Compound, Space group, Case, Theory, Remark, Result
Cd5MgS6, P3m1, "As substitutional on S (As_S) (site 2 of 6), 1 out of 18", DFT-r2SCAN, -, "unit-cell parameter a 4.135 Å; length of lattice vector c 20.34 Å; ⟨d_NN⟩ (dopant site, 4-fold coordination) 2.590 Å; lattice volume change on a per-atom basis 0.638 %"
akimotoite (MgSiO3), -, "As substitutional on Mg (As_Mg), 1 out of 8", DFT-r2SCAN, -, "unit-cell parameter a 4.741 Å; length of lattice vector c 13.99 Å; ⟨d_NN⟩ (dopant site, 6-fold coordination) 2.245 Å; lattice volume change on a per-atom basis 3.579 %"
Ni3PtCoFe3, Fmmm, -, DFT-PBEsol, -, unit-cell parameter a 7.106 Å; unit-cell edge length b 7.147 Å; length of lattice vector c 14.36 Å
GeS2, Pc, -, DFT-PBEsol, -, unit-cell parameter a 6.796 Å; unit-cell edge length b 22.56 Å; length of lattice vector c 6.797 Å; conventional unit cell angle β 107.5 degrees
SrAl2Ge2O8, P-3, "Ga substituting for Ge, 25% Ga", DFT-r2SCAN, -, "unit-cell parameter a 5.334 Å; length of lattice vector c 7.774 Å; ⟨d_NN⟩ (dopant site, 4-fold coordination) 1.824 Å; lattice volume change on a per-atom basis 0.850 %"
Cu2Au3Ge, P4/mmm, -, DFT-r2SCAN, -, unit-cell parameter a 3.115 Å; length of lattice vector c 9.715 Å
TiPdIn, -, "(10-10) film, about 8 Å thick", DFT-PBEsol, -, unit-cell parameter a 4.613 Å; unit-cell edge length b 5.482 Å; ⟨d_NN⟩ 2.647 Å; z_max − z_min of the atomic positions 6.976 Å
Mo3TiS7Se, Pm, "Cl substitutional on S (Cl_S) (site 6 of 7), 1 out of 28", r2SCAN+D3(BJ), -, "unit-cell parameter a 5.609 Å; unit-cell edge length b 3.212 Å; length of lattice vector c 12.30 Å; ⟨d_NN⟩ (dopant site, 3-fold coordination) 2.489 Å; lattice volume change on a per-atom basis 0.334 %"
NiPdHf3Si3, Amm2, -, DFT-r2SCAN, -, unit-cell parameter a 12.93 Å; unit-cell edge length b 3.851 Å; length of lattice vector c 10.12 Å
MgBaAsF, P4/nmm, "P substitutional on As (P_As), 1 out of 8", DFT-r2SCAN, -, "unit-cell parameter a 4.388 Å; length of lattice vector c 9.596 Å; ⟨d_NN⟩ (dopant site, 4-fold coordination) 2.608 Å; lattice volume change on a per-atom basis -0.507 %"
MgO2, Pa-3, "Al substitutional on Mg (Al_Mg), 1 out of 16", DFT-r2SCAN, -, "unit-cell parameter a 4.823 Å; ⟨d_NN⟩ (dopant site, 6-fold coordination) 1.929 Å; lattice volume change on a per-atom basis -0.670 %"
LiSc2NbO6, R3, "Mo substituting for Nb, 1 in 4", DFT-HSE06, -, "unit-cell parameter a 5.268 Å; length of lattice vector c 14.38 Å; ⟨d_NN⟩ (dopant site, 6-fold coordination) 1.970 Å; lattice volume change on a per-atom basis -0.364 %"
Ba2CaAu, R3m, "Rb substituting for Ba (12-fold site), 12.5% Rb", DFT-r2SCAN, -, "unit-cell parameter a 4.551 Å; length of lattice vector c 32.74 Å; ⟨d_NN⟩ (dopant site, 12-fold coordination) 4.589 Å; lattice volume change on a per-atom basis 2.150 %"
SnPdBaSi2, I4mm, "Au substitutional on Pd (Au_Pd), 1 out of 5", DFT-r2SCAN, -, "unit-cell parameter a 4.646 Å; length of lattice vector c 10.54 Å; ⟨d_NN⟩ (dopant site, 5-fold coordination) 2.650 Å; lattice volume change on a per-atom basis 0.903 %"
A15 AlV3, -, "Ag substitutional on Al (Ag_Al), 1 out of 8", DFT-r2SCAN, -, "unit-cell parameter a 4.790 Å; ⟨d_NN⟩ (dopant site, 12-fold coordination) 2.724 Å; lattice volume change on a per-atom basis 0.226 %"
ordered ScSe0.5S0.5, P6_3/mmc, "P substitutional on Se (P_Se), 1 out of 8", DFT-r2SCAN, -, "unit-cell parameter a 3.717 Å; length of lattice vector c 12.60 Å; ⟨d_NN⟩ (dopant site, 6-fold coordination) 2.672 Å; lattice volume change on a per-atom basis -0.383 %"
pyrite-type SiN2, -, "Zn substitutional on Si (Zn_Si), 1 out of 16", DFT-HSE06, -, "unit-cell parameter a 4.442 Å; ⟨d_NN⟩ (dopant site, 6-fold coordination) 2.001 Å; lattice volume change on a per-atom basis 1.461 %"
InZnCa, P31m, "Ag substitutional on Zn (Ag_Zn), 1 out of 9", DFT-r2SCAN, -, "unit-cell parameter a 7.400 Å; length of lattice vector c 4.572 Å; ⟨d_NN⟩ (dopant site, 6-fold coordination) 2.937 Å; lattice volume change on a per-atom basis 0.371 %"
CuNb2Ti, P4mm, -, DFT-r2SCAN, -, unit-cell parameter a 3.289 Å; length of lattice vector c 5.981 Å
NiLaO2, P4/mmm, "C substitutional on O (C_O), 1 out of 16", DFT-r2SCAN, doubtful, "unit-cell parameter a 3.942 Å; length of lattice vector c 3.401 Å; ⟨d_NN⟩ (dopant site, 2-fold coordination) 1.851 Å; lattice volume change on a per-atom basis 0.564 %"
Y2CS, R-3m, "P substitutional on C (P_C), 1 out of 7", DFT-r2SCAN, -, "unit-cell parameter a 3.760 Å; length of lattice vector c 19.09 Å; ⟨d_NN⟩ (dopant site, 6-fold coordination) 2.717 Å; lattice volume change on a per-atom basis 2.266 %"
Ga3Al3P5As, P2, "Ge substituting for Al (next to 1 As and 3 P), 1 in 6", DFT-r2SCAN, -, "unit-cell parameter a 5.540 Å; unit-cell edge length b 5.526 Å; length of lattice vector c 8.633 Å; ⟨d_NN⟩ (dopant site, 4-fold coordination) 2.420 Å; lattice volume change on a per-atom basis 0.308 %"
PtLaSi2, C2/c, "Ga substitutional on Si (Ga_Si) (3-fold site), 1 out of 16", DFT-r2SCAN, -, "unit-cell parameter a 4.368 Å; unit-cell edge length b 17.01 Å; length of lattice vector c 4.265 Å; ⟨d_NN⟩ (dopant site, 3-fold coordination) 2.514 Å; lattice volume change on a per-atom basis 0.577 %"
Mn3Co4Pt, P-4m2, -, DFT-r2SCAN, doubtful, unit-cell parameter a 3.675 Å; length of lattice vector c 7.410 Å